GaAs-based alloy (GaSb fraction: 40%, dopant: Be, doping level: 10^18.85/cm³, growth temp.: 500 °C, anion share: 0.5) by HSE (33% exact exchange) defect energies in mass action (remark: an upper limit) → compensating charge density (log10 of the value in cm⁻³) 12
4H-SiC crystal grown in hydrogen (10^−1 bar, 1450 °C, anion share 1) with Al incorporated at 10^17.8 cm⁻³ and then heat-treated at 1200 °C by HSE06 defect energies in mass action (remark: hydrogen from H2 or its compound with the anion, whichever gives it the lower chemical potential; an upper limit) → compensating charge density (log10 of the value in cm⁻³) 12
4H-SiC, doped with 10^17.8 cm⁻³ Al, grown at 1200 °C with anion share 1 by our DFT code (r²SCAN) (remark: an upper limit) → compensating charge density (log10 of the value in cm⁻³) 12
CuAlS₂:P ([P] = 10^17.2 cm⁻³, growth temperature 600 °C, anion share 0.4, Cu share 0.8) by VASP (PBEsol with hybrid band edges) → compensating charge density (log10 of the value in cm⁻³) 17.19, supersaturation of the dopant 0.797 eV
ZnTe grown at 700 °C (anion share 0.5) with As at a doping level of 10^16.9 cm⁻³ by our DFT code (r²SCAN) (remark: an upper limit) → compensating charge density (log10 of the value in cm⁻³) 12
crystal of GaSb with zinc doping of 10^17.8 per cm³, thermally annealed at 400 °C following 400 °C growth at anion share 0.6 under hydrogen at 10^−1 bar by HSE (33% exact exchange) defect energies in mass action (remark: an upper limit) → compensating charge density (log10 of the value in cm⁻³) 12
Cu₂O grown at 600 °C (anion share 1) with Li at a doping level of 10^15 cm⁻³ by HSE06 defect energies in mass-action equilibrium (remark: an upper limit) → compensating charge density (log10 of the value in cm⁻³) 12
SnS grown at 400 °C (anion share 0.8) with Li at a doping level of 10^18.75 cm⁻³ by our DFT code (r²SCAN) (remark: an upper limit) → compensating charge density (log10 of the value in cm⁻³) 12
crystal of GaAs with zinc doping of 10^18.5 per cm³, thermally annealed at 500 °C following 700 °C growth at anion share 0.2 under hydrogen at 10^−2 bar by VASP (PBEsol) (remark: an upper limit) → compensating charge density (log10 of the value in cm⁻³) 12
Ge–45% Si alloy with gallium doping of 10^17.8 cm⁻³, grown at 600 °C under a hydrogen partial pressure of 10^−1 bar and post-annealed at 300 °C by VASP (PBEsol with hybrid band edges) (remark: an upper limit) → compensating charge density (log10 of the value in cm⁻³) 12
WS₂-based alloy (WSe₂ fraction: 50%, dopant: Nb, doping level: 10^20.66/cm³, growth temp.: 650 °C, anion share: 0.7) by VASP (PBEsol with hybrid band edges) (remark: an upper limit) → compensating charge density (log10 of the value in cm⁻³) 12
WSe2, doped with 10^20.51 cm⁻³ Ta, grown at 1100 °C with anion share 0.7 by our DFT code (r²SCAN) (remark: an upper limit) → compensating charge density (log10 of the value in cm⁻³) 12
diamond (C), doped with 10^18.75 cm⁻³ B, grown at 1700 °C with 10^−3 bar of hydrogen, annealed at 575 °C by VASP (PBEsol with hybrid band edges) (remark: hydrogen from H2 or its compound with the anion, whichever gives it the lower chemical potential; an upper limit) → compensating charge density (log10 of the value in cm⁻³) 12
GaAs with 30% AlAs, doped with 10^18 cm⁻³ Mg, grown at 800 °C with anion share 0.5 by our DFT code (r²SCAN) (remark: an upper limit) → compensating charge density (log10 of the value in cm⁻³) 12
GaSb, doped with 10^19 cm⁻³ Mg, grown at 600 °C with anion share 0.5 and 10^−1 bar of hydrogen, annealed at 450 °C by our DFT code (r²SCAN) (remark: an upper limit) → compensating charge density (log10 of the value in cm⁻³) 12
Si_(1−x)Ge_x (x = 5%) doped with 10^18.5 cm⁻³ B and grown at 900 °C by VASP (PBEsol with hybrid band edges) (remark: an upper limit) → compensating charge density (log10 of the value in cm⁻³) 12
MoS₂ grown at 1100 °C (anion share 0.7) with Nb at a doping level of 10^19.4 cm⁻³ by VASP (PBEsol) (remark: an upper limit) → compensating charge density (log10 of the value in cm⁻³) 12
WS₂ grown at 950 °C (anion share 0.3) with Ta at a doping level of 10^20.6 cm⁻³ by our DFT code (r²SCAN) (remark: an upper limit) → compensating charge density (log10 of the value in cm⁻³) 12
crystal of GeO₂ with aluminum doping of 10^15.2 per cm³, thermally annealed at 950 °C following 950 °C growth at anion share 1 under hydrogen at 10^0 bar by VASP (PBEsol) (remark: hydrogen from H2 or its compound with the anion, whichever gives it the lower chemical potential; an upper limit) → compensating charge density (log10 of the value in cm⁻³) 12
MoSe2, doped with 10^20.67 cm⁻³ Nb, grown at 1100 °C with anion share 0.7 by HSE06 defect energies with mass action (remark: an upper limit) → compensating charge density (log10 of the value in cm⁻³) 12
SnSe, doped with 10^15.6 cm⁻³ Ag, grown at 300 °C with anion share 1 and 10^0 bar of hydrogen, annealed at 250 °C by VASP (PBEsol with hybrid band edges) (remark: an upper limit) → compensating charge density (log10 of the value in cm⁻³) 12
SnS with 30% SnSe, doped with 10^18.4 cm⁻³ Na, grown at 350 °C with anion share 1 by VASP (PBEsol) (remark: an upper limit) → compensating charge density (log10 of the value in cm⁻³) 12
MoTe2, doped with 10^20 cm⁻³ Nb, grown at 800 °C with anion share 0.3 by our DFT code (r²SCAN) (remark: an upper limit) → compensating charge density (log10 of the value in cm⁻³) 12
Al-doped Si (10^18.15 cm⁻³) grown at 1200 °C by our DFT code (r²SCAN) (remark: an upper limit) → compensating charge density (log10 of the value in cm⁻³) 12